DFT results

L21 MnFe₂Si
functional: MACE-MPA-0 (machine-learned potential)
remark: without LO-TO splitting
ω_max(Γ): 300 cm-1

cesium manganese chloride (space group No. 160)
functional: B3LYP
largest on-site spin moment: 4.482 Bohr magnetons

Sn₂VSe₆, two-dimensional (2D) nanosheet
functional: PBE
electronic density of states near the Fermi level (within about 0.2 eV): 0.490 states/eV per atom
electron spin polarization in an energy window around EF: 52.95 %
largest on-site spin moment: 1.087 Bohr magnetons

LaSi₂TaO₈ (space group No. 119)
functional: PBE
C33: 429.1 GPa
C44: 54.62 GPa
Voigt-Reuss-Hill Poisson ratio ν_VRH: 0.330
longitudinal wave velocity of the polycrystalline aggregate: 6.825 km/s
polycrystalline transverse sound velocity: 3.436 km/s
elastic-constant Debye temperature TD: 499.9 K

RbKLa₂S₄ (space group No. 12), on the lattice of RbKHo2S4
functional: HSE06
calculated energy band gap: 3.16 eV

MgZnO₂ (space group No. 166), +1% uniaxial strain along [0001]
functional: PBEsol+D3
E_strained − E_unstrained: 0.841 meV/atom
uniaxial stress (+ tensile, − compressive): 2.841 GPa

YInAlN₃ (space group No. 156), -2% biaxial strain in the (0001) plane
functional: GW (G0W0@PBE)
calculated lowest direct band-gap energy E_dir: 2.480 eV

Sn₅S₂Se₂Te (space group No. 44), -0.75% biaxial strain in the (010) plane
functional: PBEsol
unit-cell edge length a: 4.158 Å
unit-cell parameter b: 5.970 Å
lattice parameter c: 20.83 Å
ρ: 6.056 g/cm³
average distance from each atom to its closest neighbor: 2.898 Å
minimum distance from Sn to its nearest neighbors: 2.854 Å

rock-salt tin arsenide, +1.2% shear strain between [110] and [001]
functional: PBEsol
average distance from each atom to its closest neighbor: 2.859 Å
minimum distance from As to its nearest neighbors: 2.859 Å
longest As–X distance (X = first-shell neighbor): 2.859 Å

Ba₂ZrTiO₆ (space group No. 38), +1.12% shear strain between [010] and [100]
functional: PBE
calculated lowest direct band-gap energy E_dir: 3.074 eV

TiWGe₂Si₂ (space group No. 5)
functional: MACE-MPA-0 (machine-learned potential)
formation energy: -0.29 eV/atom

HgNiCl₄, two-dimensional (2D) nanosheet
functional: HSE06
net magnetization: 0.33 μB per atom

WMoB4 (space group R-3m)
functional: LDA
electronic density of states near the Fermi level (within about 0.4 eV): 0.283 states/eV per atom

GeSe2, sheet
functional: HSE06
calculated lowest direct band-gap energy E_dir: 1.136 eV

β-tin selenide, -0.75% biaxial strain in the (010) plane
functional: LAK
CBM effective mass: 0.21 mₑ

CuAu-ordered GaAlN₂ (space group No. 115), -0.5% biaxial strain in the (110) plane
functional: HSE06@PBE
calculated energy band gap: 3.97 eV